formula  space group  case  theory  calculated bandgap [eV]
Cs5AgBr4(110) surface  I4/mmm  14.5 Å thin film  TM  1.78